PBE0-D3(BJ)//ωB97X-D3(BJ) gives dissociative electron ionisation of an isolated CdF2 molecule into CdF⁺, atomic fluorine and 2 outgoing electrons (remark: not checked against measurements) a 0 K thermochemical threshold energy of 13.35 eV. transition-state theory on r2SCAN+rVV10 gives a single Ru atom adsorbed on Nb(100) (remark: this method missed its lab check on barriers; the program warned about an electronic state) a rate constant k_hop(25 °C) per path, easiest direction of 1.6e-12 s⁻¹, a rate constant k_hop(100 °C) per path, easiest direction of 1.3e-07 s⁻¹, a rate constant k_hop(250 °C) per path, easiest direction of 0.048 s⁻¹ and a rate constant k_hop(400 °C) per path, easiest direction of 60 s⁻¹. rev-vdW-DF2 predicts that interstitial F at the coincidence interface of Al-terminated θ-CuAl2(001) with two sheets of graphene (one solute per 1.08 nm² of interface, 3:20 surface-cell match, rotation angle 15°, graphene under 3.5% and -0.4% in-plane strain) (remark: the same calculation in r2SCAN missed its lab check; an idealized interface, with no sites tried inside the graphene) has a Rice-Wang strengthening energy per solute atom (negative if embrittling) with the solute on the graphene fracture surface of 3.29 eV. harmonic transition-state theory on optB88-vdW//rev-vdW-DF2 gives ring C–H scission of adsorbed ethylcyclopentadiene to adsorbed EtCp and H on the (211) face of Ir (EtCpH: 1-ethylcyclopentadiene) (remark: the same calculation in rev-vdW-DF2 missed its lab check on barriers) a log₁₀ of the forward rate constant k_f (s⁻¹) at 200 °C of 5.8, a log₁₀ of the forward rate constant k_f (s⁻¹) at 300 °C of 7.1, a log₁₀ of the forward rate constant k_f (s⁻¹) at 400 °C of 8.0, a common logarithm of the rate constant of the back reaction in s⁻¹ per site, at 300 °C and unit coverages of 3.8 and a common logarithm of the reaction probability per molecule striking the surface from the gas at 300 °C of 0.0. r2SCAN+rVV10//rev-vdW-DF2 predicts that the reaction CH3CH(CH)NCHCNC(CH2)CH2* + O* → CH3CH(C)NCHCNC(CH2)CH2* + OH* on the Ni(111) surface (remark: not checked against measurements; its magnetic state may differ from rev-vdW-DF2's) has a ΔE of reaction with adsorbates at infinite separation of 0.07 eV. r2SCAN+rVV10 predicts that the reaction Ru(PhEt)(Et-chd) → Ru(PhEt)* + Et-chd (Ru(PhEt)(Et-chd) = (1-ethyl-1,4-cyclohexadiene)(ethylbenzene)ruthenium) on Cu2O(100) with a bridging OH density of 5.6 nm⁻², as a model of the native oxide on Cu (1.43 nm² of surface per supercell) (remark: not checked against measurements) has an E(separated products) − E(separated reactants) of 0.82 eV. r²SCAN predicts that an In atom (bonded to 5 O; 3.17 Å from the defect) at interstitial H (charge +1; as a hydroxyl; nearest metals Zn at 2.3 Å, Zn at 2.4 Å, Zn at 2.8 Å, In at 2.9 Å and Zn at 2.9 Å) in amorphous In-Ga-Zn oxide (In:Ga:Zn = 4:2:3) (remark: not checked against measurements; a learned potential made the glass; without the cell's charged background, about 0.2 eV higher per unit of positive charge; with the core hole its sign may differ) has an initial-state contribution to the In 1s binding energy shift from the average over In atoms in the defect-free film of 0.04 eV and an In 1s BE shift (initial state only, same atom, defective minus pristine) of 0.06 eV. PBEsol + Boltzmann transport with a constant relaxation time predicts that Pt3Y5 (space group P63/mcm) (r2SCAN-relaxed structure) (remark: the same calculation in r2SCAN missed its lab check on Hall coefficients for a constant mean free path; the mean Hall coefficient's sign depends on the scattering that is assumed; so anisotropic that a polycrystal's value can lie far from the mean) has a low-field Hall coefficient R_0 for H ∥ a at T = 295 K of 1.29 ×10⁻¹⁰ m³/C, an initial slope dρ_H/dB of the ordinary Hall resistivity at 295 K for B ∥ c (negative if electron-like) of -2.83 ×10⁻¹⁰ m³/C and an ordinary R_H at 295 K (low-field limit, directional average, negative if electron-like) of -0.084 ×10⁻¹⁰ m³/C. ωB97M-V//ωB97X-D3(BJ) gives gaseous Rh(EtCp)2 (name: bis(ethylcyclopentadienyl)rhodium) a C 2p character of the orbital vacated on vertical ionization of 52 %, a Rh 4d character of the orbital vacated on vertical ionization of 47 % and a hole-orbital RMS radius (vertical ionisation) of 2.0 Å. GGA-PBEsol predicts that the Σ9 (111)/(-1-15)[1-10] asymmetric tilt grain boundary in diamond-cubic C (remark: not checked against measurements; the boundary was relaxed in a higher electronic state) has a W_sep of 7.57 J/m2. GGA-PBEsol predicts that SrPdIn4 (space group Cmcm) (r2SCAN structure, axes a < c < b) has a (ρ₀λ)_a, constant mean free path of 12.8 ×10⁻¹⁶ Ω m², a product of bulk resistivity and electron mean free path for current along b, with constant mean free path of 21.4 ×10⁻¹⁶ Ω m², a product of bulk resistivity and electron mean free path for current along c, with constant mean free path of 18.0 ×10⁻¹⁶ Ω m² and a ρ·λ (constant-MFP model, with ρ taken as 3/Tr σ) of 16.6 ×10⁻¹⁶ Ω m². r2SCAN + spin-orbit coupling gives TiRh3 (space group Pm-3m) (remark: not checked against measurements) a ballistic-limit conductance per cross-sectional area, current crossing the (001) plane of 1.05 ×10¹⁵ S/m², a ballistic-limit conductance per cross-sectional area, current crossing the (110) plane of 1.04 ×10¹⁵ S/m², a ballistic-limit conductance per cross-sectional area, current crossing the (111) plane of 1.06 ×10¹⁵ S/m² and an orientation-averaged ballistic conductance per unit area of 1.05 ×10¹⁵ S/m². r2SCAN+rVV10 predicts that the band of the antisymmetric Si-O stretch of O bonded to C and Si (mixed with the skeletal bend at Si bonded to C and three O; one mode per cell) at the reacting site after the step O-H* + SiPh(OMe)3 → O-SiPh(OMe)2* + MeOH on hydroxylated (101) face of α-cristobalite SiO2 with 4.9 OH nm⁻² present as single silanols (computational cell 1.6 nm² in area) (remark: the product may have lower forms) has an average length of the stretching bonds of 1.639 Å, a Cartesian force constant of the bonded pair projected onto the bond axis of 23.8 eV/Å² and a participation of the named motion in the band of 51 %. LAK on r2SCAN geometries gives a Ga atom (neighbours O at 1.86, 1.93, 1.94 and 2.10 Å; H at 1.74 Å; nearest metal Zn at 3.14 Å; 1.74 Å from the defect) at interstitial H (charge -1; as H on metal; nearest metals Ga at 1.7 Å, Zn at 1.8 Å, Zn at 2.1 Å, Zn at 3.3 Å and Ga at 3.7 Å) in low-density a-InGaZnO4 (ρ = 5.53 g/cm³) (remark: such values missed their lab check; a learned potential made the glass; usually not the lowest form at this charge; includes a lasting rearrangement of the glass) a quadrupole interaction constant C_Q of the ⁷¹Ga nucleus of -7.5 MHz and an asymmetry parameter of the nuclear quadrupole interaction of 0.46. ωB97M-V//r2SCAN+rVV10 predicts that AlMe3 adsorbed on hydroxylated wurtzite ZnO(0001), with 5.6 bridging OH per nm² (coverage 0.92 per nm², reacted: split into AlC2H6 (on O) and CH3 (on Zn), 1 Al-C bond opened) (remark: not checked against measurements; the slab has an unscreened polarization field; counts from the monomer, though the vapour can be largely dimers; other products may be lower) has an adsorption energy of the reacted state relative to the gas-phase molecule (negative if exothermic) of -3.29 eV. transition-state theory with Eckart tunneling on PBE0-D3(BJ)//ωB97X-D3(BJ) gives the gas-phase oxidative addition Pt(acac)2 + H2O → PtH(acac)2(OH) (acac: acetylacetonate) (remark: the same calculation in ωB97M-V missed its lab check on rates; may be far slower at low pressure) a base-10 logarithm of the limiting high-pressure rate constant k_∞ in cm³ molecule⁻¹ s⁻¹ at 100 °C of -40.1, a base-10 logarithm of the limiting high-pressure rate constant k_∞ in cm³ molecule⁻¹ s⁻¹ at 200 °C of -34.4, a base-10 logarithm of the limiting high-pressure rate constant k_∞ in cm³ molecule⁻¹ s⁻¹ at 300 °C of -30.6 and a base-10 logarithm of the limiting high-pressure rate constant k_∞ in cm³ molecule⁻¹ s⁻¹ at 400 °C of -27.9. ωB97X-D3(BJ) predicts that gaseous GaCl2(StBu)⁻ (doublet, anion of: (tert-butanethiolato)dichlorogallium) has a Hirshfeld charge of the gallium atom of 0.13 e, a lowest Cl Hirshfeld atomic charge of -0.38 e, a most positive Cl net atomic charge by Hirshfeld partitioning of -0.37 e, a Hirshfeld charge on the tert-butanethiolato ligand of -0.38 e, a net Hirshfeld spin population at the Ga site of 0.64 and a minimum Hirshfeld spin population on any Cl atom of 0.09. RPBE//rev-vdW-DF2 gives ring-C6 adsorbed on Al-terminated RuAl(100) (ring-C6: a ring of bare carbon atoms) (remark: the same calculation in rev-vdW-DF2 missed its lab check) a formation energy ΔE_f with respect to gaseous CH4 and H2 of 14.61 eV. B3LYP-D4/C-PCM gives Si–O bond cleavage in Si(OH)3-OSi(OH)3 (a cluster model of SiO2) by HF2⁻ in aqueous solution (6 added explicit waters, c(etchant) = 1 mol/L, along the associative path) (remark: this method missed its lab check) a Gibbs free energy rise ΔG (25 °C, between the two barrier-defining points of ωB97M-V) of 27.3 kJ mol⁻¹. rev-vdW-DF2 gives surface-bound SiClF3 on silicon-terminated C54-TiSi2(111) (remark: this method missed its lab check) a chemisorption or physisorption energy (negative if bound) of -0.25 eV and a ΔE_form (ref. HF(g), SiH4(g), HCl(g), H2(g)) of -4.89 eV. DLPNO-CCSD(T)/CBS//B3LYP-D4 plus ωB97M-V/SMD solvation predicts that the aqueous cleavage of the Si-Si bond of SiH2-SiH2 in the ring SiH2(SiH2)3 (a cluster model of amorphous silicon) by HF (3 additional explicit H₂O, etchant at 1 mol L⁻¹, alternative pathway (associative) rather than the lowest found) (remark: this method missed its lab check) has an effective activation Gibbs energy at 25 °C (maximum rise above the lowest preceding minimum, reactants included) of 96.6 kJ mol⁻¹. scalar-relativistic r2SCAN predicts that an isolated pair of neutral Be and Re atoms (lowest electronic state found, spin-unrestricted) has a ⟨S^2⟩ at 1.6 Å separation of 3.95, a ⟨S^2⟩ at 1.8 Å separation of 4.07 and a ⟨S^2⟩ at 2 Å separation of 8.81. ωB97M-V//ωB97X-D3(BJ) predicts that gaseous Zr(OMe)3(OH2) (name: aquatrimethoxozirconium) (remark: not checked against measurements) has an EA_adiab of 0.22 eV. GGA-PBEsol predicts that a single Mo adatom on Ru(0001) with Pd in a quarter of its top layer (remark: not checked against measurements; the added element's arrangement is assumed) has a hopping barrier along the easiest diffusion direction of 1.517 eV. r2SCAN+rVV10 gives a substrate-free HfO2 film with a thickness of 3 cation layers, cut parallel to the (010) plane of the polar Pca21 crystal (polar along c, both faces bare) (remark: not checked against measurements; it may have no barrier to the lower form; only metastable; the k-mesh can miss a band edge) an IP (surface with the higher vacuum level) of 7.40 eV, an ionisation energy on the lower-vacuum-level side of 7.18 eV, an electron affinity (E_vac − E_C), higher-E_vac face of 3.71 eV, an electron affinity χ at the face with the lower vacuum level of 3.48 eV and a calculated VBM–CBM gap (counting any surface states) of 3.69 eV. transition-state theory on ωB97M-V//r2SCAN+rVV10 predicts that (dimethylamino)trimethylsilane adsorbed on amorphous Si3N4 with 4.3 NH2 and 4.3 NH per nm² (1.16 nm² cell) (remark: not checked against measurements; one patch of a glass that a learned potential made; the slab has a lower form) has an activation energy for molecular desorption from the Arrhenius equation at 250 °C of 0.67 eV, a common logarithm of k_des in s⁻¹ for the molecularly adsorbed species leaving intact at 150 °C of 9.7, a common logarithm of k_des in s⁻¹ for the molecularly adsorbed species leaving intact at 250 °C of 11.3, a common logarithm of k_des in s⁻¹ for the molecularly adsorbed species leaving intact at 350 °C of 12.3 and a common logarithm of k_des in s⁻¹ for the molecularly adsorbed species leaving intact at 450 °C of 13.0. LDA gives AlN (wurtzite), Zn content 6.25% and Mo content 2.08% of cation sites (zero stress, single Al44Zn3MoN48 SQS, monodomain state) (remark: not checked against measurements) an elastic modulus C11 of 377 GPa, an elastic modulus C12 of 144 GPa, an elastic modulus C13 of 114 GPa, an elastic modulus C33 of 337 GPa and an elastic modulus C44 of 107 GPa. r2SCAN ΔSCF on r2SCAN+rVV10 geometries gives an O atom (in CO; bonded to C) of the adsorbed product of the step Ru(dmbd)(CO)3 → Ru(dmbd)(CO)2* + CO* (dmbd = 2,3-dimethylbutadiene) on bare Al(111) (coverage 0.91 per nm²) (remark: its lab check passed, but had no case like this; the product may have lower forms) an E_B(O 1s) (E_F = 0, calibrated to one experimental line) of 532.60 eV. HSE gives Pt on Si's site next to interstitial F in diamond cubic Si (space group Fd-3m) (charge 0, spin 1/2, about Cs symmetry, nucleus: Si with 1 F at 1.85 Å, 1 Pt at 2.25 Å and 2 Si at 2.34 Å, 2.25 Å from the atom with the most spin) (remark: sensitive to the k-mesh; the isotropic part lacks core polarization) a ²⁹Si Fermi contact term of 21.2 MHz and a ²⁹Si anisotropic hyperfine parameter b (with A∥ = a + 2b) of -1.24 MHz. r2SCAN+rVV10 gives single ruthenium adatom on suspended monolayer MoS2 (1H polytype) without defects (at the top of the penetration barrier) a distortion energy of the sheet of 7.22 eV. r²SCAN gives polar orthorhombic (Pca21) HfO2 with In on 3.12% of the cation sites and Ta on 3.12% of the cation sites (stress-free, one quasi-random Hf30InTaO64 cell, uniform polarization reversal through the tetragonal structure) (remark: the same calculation in r2SCAN+rVV10 missed its lab check; real films switch at far lower fields) an intrinsic coercive field from the maximum slope of the switching path, forward of 20.1 MV/cm and an E_c,int from the path's maximum slope, backward direction of 19.3 MV/cm. HSE predicts that substitutional Sb (Sb_Ge) in diamond-cubic Ge (charge-state-specific ground-state geometry) has a relaxation volume ΔV_rel of the +1 charge state, Fermi energy at the valence band edge of 12.4 Å3, a charge-state +1 relaxation volume, Fermi level pinned to the conduction band edge of 20.5 Å3, a strain derivative of the defect formation energy, dE_f/dε, for biaxial tension in the (001) plane, q = +1, E_F at the VBM of -73 meV/% and a rate of change of formation energy with axial tensile strain, stress applied along [110] only, charge +1, electron chemical potential at the valence band maximum of -36 meV/%.